First-principles data

Calculations on CdHgS2 [R3m] with PBEsol (remark: doubtful: the gap is so narrow that the bands may be crossed or inverted) yield a calculated smallest direct gap of 0.099 eV. Calculations on the (010) surface plane of h-TiAl2 (12.1-Å-thick slab) with WC (remark: doubtful: it includes the strain energy of another functional's geometry) yield a surface energy of 1.71 J/m2. With optB88-vdW, we obtain for a neutral Pt interstitial in orthorhombic PtSi [Pnma] (32-atom cell, Si-rich) (remark: doubtful: it includes the strain energy of another functional's geometry) a formation energy of 4.28 eV. Calculations on Cu4MnCdSn2S8 [Amm2] with PBE yield a formation energy of -0.42 eV/atom. With PET-MAD-S 1.6 (machine-learned potential), we obtain for K2NaAu3Sb2 [No. 166] a volume of 29.4 Å³/atom. With PBE, we obtain for a (100) film of Ga2PAs (thickness ≈ 8 Å, indexed as {11-20} in the underlying hexagonal cell) a lattice constant a of 6.528 Å, a lattice constant b of 6.868 Å, a mean distance to the nearest neighbour of 2.376 Å and a height between the outermost atoms of 6.552 Å. With PBEsol, we obtain for an In-for-Si substitution in Mg2SnSiN4 [No. 82] (1-in-4 doping, with +3% equibiaxial strain parallel to (001)) a net spin moment of the cell of 0.999 μB and a largest spin moment on one atom of 0.097 μB. Calculations on a sheet of CoSnCl6 [No. 146] (1-layer) with rev-vdW-DF2 yield a cleavage energy of 0.20 J/m2. With HSE06@PBE, we obtain for AlGa3B2P6 [No. 6] a calculated band gap of 1.59 eV. With HSE06@PBE, we obtain for the (11-20) surface plane of In2GaAlN4 [No. 156] (8.4-Å-thick slab) an electron affinity of 4.36 eV. In the lab, AlAs (F-43m) shows an electron affinity of 3.5 eV (approximate value). Calculations on the (110) surface plane of zinc-blende AlAs [No. 216] (6.1-Å-thick slab) with PW91 yield an electron affinity of 5.02 eV. With LAK, we obtain for the (11-20) surface plane of Pb3S2Se [No. 164] (8.4-Å-thick slab) an ionization potential of 4.79 eV. With SevenNet-0 (machine-learned potential), we obtain for ThNi2B2C [No. 69] a volume of 11.6 Å³/atom. Calculations on CaMgGe4O10 [No. 1] with mBJ (remark: doubtful) yield a hole mass (harmonic mean over directions) of 4.978 m_e. Calculations on the (110) surface plane of CoAgAl2 [No. 123] (8.1-Å-thick slab) with r2SCAN yield a density of states within about 0.2 eV of the Fermi level of 0.371 states/eV per atom and a largest spin moment on one atom of 1.294 μB. Calculations on Ca3CdF8 [No. 221] with LDA yield an energy of mixing from CaF2 and CdF2 in the Fm-3m structure of -2.923 meV/atom. Calculations on the (100) surface plane of SnSi4CGe4 [No. 44] (5.7-Å-thick slab) with r²SCAN+D3(BJ) yield a work function of 4.68 eV. With LDA, we obtain for a sheet of BiSbTe3 [No. 166] (2 ML) an electron affinity of 4.56 eV. Calculations on the (010) surface plane of SnGeO4 [No. 65] (13.1-Å-thick slab) with HSE06@PBE yield an ionization potential of 8.80 eV. With GLLB-SC, we obtain for a sheet of ScSbSeSTe a calculated band gap of 2.37 eV. With PET-OMat-S (machine-learned potential), we obtain for Cs2PbSnI3Cl3 [No. 47] a volume of 44.3 Å³/atom. With rev-vdW-DF2, we obtain for a sheet of SrBiS2F [P4/nmm] (2 layers) an ionization potential of 5.40 eV. Calculations on 2H-SnS2 [No. 164] with LDA yield a volume of 21.6 Å³/atom. Calculations on WGeSi [No. 12] with PET-OMAD-S (machine-learned potential) yield a volume of 14.1 Å³/atom.